Compound  System  Method  Remark  Result
gas-phase protolysis Ir(acac)(cod) + CH3CH(CH3)OH → Ir(CH3CH(CH3)O)(cod) + Hacac  Hacac: acetylacetone (enol), acac: acetylacetonate, cod: 1,5-cyclooctadiene  PBE0-D3(BJ)//ωB97X-D3(BJ)  the same calculation in ωB97M-V missed its lab check on transition metals' reaction enthalpies  H(products) − H(reactants) at 298 K 128.8 kJ mol⁻¹
dissociation of adsorbed Ir(CH2CHCH2)3 into adsorbed Ir(CH2CHCH2)2(CH2CCH2) and H on O-precovered Ir(111) (7.4 O atoms per nm²)  slab area 1.61 × 10⁻¹⁴ cm² per cell  harmonic transition-state theory on rev-vdW-DF2  this method missed its lab check on clean surfaces' barriers; the barrier may be far too high, as the path may not begin at the reactant's lowest pose; any barrier to entering the layer is left out; may be too fast, as any rise to the separated fragments isn't counted  log₁₀ of the reaction probability per gas-surface collision at 300 °C, without blocking by the layer -0.1
vacant O site near the interface of orthorhombic-phase HfO2(100) on amorphous SiO2  0.3 Å into the orthorhombic HfO2 layer from interface 2, coordinated by 2 Hf plus 1 Si  TASK  one site in one model; the same calculation in HSE06 missed its lab check  Et − EV (0/-1, o-HfO2) 4.77 eV; Et − EV (-1/-2, o-HfO2) 4.93 eV
amorphous In-Zn oxide (In:Zn = 2:1)  O atom (bonded to 3 In at 2.08 to 2.17 Å), defect-free, quenched sample 7  LAK on r2SCAN geometries  such values missed their lab check; a learned potential made the glass  C_Q(¹⁷O) 5.21 MHz